When the etch step (*Ge)2SiF2 + F(g) → (*Ge)SiF3 + *Ge• (F• breaking the Si-Ge back bond, from the Si side; once the site has reacted with 1 F2) on Si0.5Ge0.5(100)-(2×1), with one F on each dimer atom (at a site where one Si atom starts bonded to F at 1.58, F at 1.59, Ge at 2.37, Ge at 2.37 Å, 1.22 nm² cell) is calculated with r2SCAN+rVV10 (remark: a structure isn't fully relaxed; its electronic state is in doubt; one random arrangement of the alloy), the zero-point contribution to the reaction energy, referenced to the separated reactants and taken to the product is 0.06 eV.

We ran r2SCAN+rVV10 on the reaction Ge2H5* → GeH2* + GeH3* (decomposition of an adsorbed fragment; the group's GeH3 moves to a surface Si atom that is bonded to its site, and its Ge atom bonds to a surface Si atom that is bonded to its site) at neighbouring atoms of two dimers in one row (Si-Ge2H5 and Si-H) on otherwise adsorbate-free Si(001)-(2×1) (surface cell area 2.36 nm²) (remark: a state with two lone dangling bonds may have a lower, spin-polarized form) and found that its zero-point vibrational contribution to the energy of reaction is 0.01 eV.

When the reaction Si-N + HF → Si-F + H-N of one molecule with one Si-N bond in a-Si<sub>3</sub>N<sub>4</sub> (one bond selected for low E<sub>TS</sub>, r = 1.63 Å, CN(attacked Si) = 4 N, CN(leaving N) = 2 Si, θ(Si–N–Si) = 113°) is calculated with r2SCAN+rVV10 (remark: a learned potential made the glass; the molecule splits at another bond first; the attacked bond doesn't fully break), the reaction-energy zero-point correction ΔZPE (free gas and pristine glass as reference) is 0.14 eV.